Calculated properties

DFT-HSE06 run on monoclinic ordered Ba0.5Sr0.5AgAuSnSe4 (P2) finished: mixing enthalpy with respect to C2 BaAgAuSnSe4 and C2 SrAgAuSnSe4 = 1.105 meV/atom